Calculated properties

Calculations on Ti on Si's site near the interface of SiO2 on the polar faces of 4H-SiC (1.3 Å into the amorphous SiO2 from interface 2, the C face, (000-1), of 4H-SiC against SiO2, at a site bonded to 1 C + 3 O) with TASK (remark: one site in one model; shallow levels aren't counted) yield a stable charge state across the 4H-SiC band gap of 0.00 e.